We ran r2SCAN+U on Sr2NiTeO6 (No. 87) and found that its electron mass (in the ab plane) is 0.44 m_e and its electron mass (along c) is 0.34 m_e.

When K4Mn3Cl10 (No. 139) is calculated with r2SCAN+U+rVV10, the electron mass (in the ab plane) is 1.2 m_e.

We ran DFT (r2SCAN) on monoclinic alite (Ca3SiO5) (No. 8) and found that its electron mass (at 13° from c) is 0.51 m_e, its electron mass (along b) is 0.53 m_e and its electron mass (at 13° from the normal to the bc plane) is 0.54 m_e.

When Mg2TaWO6 (R3) is calculated with r2SCAN+U, the electron mass (in the ab plane) is 6.1 m_e and the electron mass (along c) is 8.8 m_e.

We ran DFT (r2SCAN) on Bi2ZnZrO6 (No. 146) and found that its electron mass (in the ab plane) is 0.75 m_e and its electron mass (along c) is 0.58 m_e.

We ran DFT (r2SCAN) on CaZn2(PO4)2 (No. 2) and found that its electron mass (at 33° from a) is 0.49 m_e, its electron mass (at 38° from b) is 0.54 m_e and its electron mass (at 13° from the normal to the ab plane) is 0.59 m_e.

When Li4CrNbO6 (C2) is calculated with r2SCAN+U, the electron mass (along b) is 1.4 m_e, the electron mass (at 17° from the normal to the bc plane) is 2.9 m_e and the electron mass (at 17° from c) is 6.5 m_e.

When TlO(OH) (Pmn21) is calculated with DFT (r2SCAN), the electron mass (along a) is 0.20 m_e, the electron mass (along b) is 0.21 m_e and the electron mass (along c) is 0.22 m_e.

When AgMgInSe3 (No. 8) is calculated with r2SCAN+rVV10, the electron mass (along b) is 0.12 m_e, the electron mass (at 5° from the normal to the ab plane) is 0.15 m_e and the electron mass (at 5° from a) is 0.17 m_e.

When Ba2Sr(PO4)2 (No. 166) is calculated with DFT (r2SCAN), the electron mass (in the ab plane) is 1.2 m_e and the electron mass (along c) is 1.1 m_e.

We ran DFT (r2SCAN) on Sr3CaCu4O8 (Pmmm) and found that its electron mass (along c) is 0.53 m_e, its electron mass (along b) is 0.53 m_e and its electron mass (along a) is 5.2 m_e.

We ran r2SCAN+U on BaMgCo2F8 (P-1) and found that its electron mass (at 16° from [1−11]) is 2.5 m_e, its electron mass (at 15° from [111]) is 3.4 m_e and its electron mass (at 27° from [10−1]) is 7.0 m_e.